Formula  Symmetry  Theory  Remark  Ge-s fraction of the projected DOS at the Fermi energy [%]  Ge p-state weight in the summed PDOS at EF [%]  Percentage Ge d character of the projected density of states at the Fermi level [%]
HfOsGe  P-62m, no. 189  r2SCAN  not checked against measurements; the lattice has imaginary phonons at 295 K in one or more functionals  1  14  1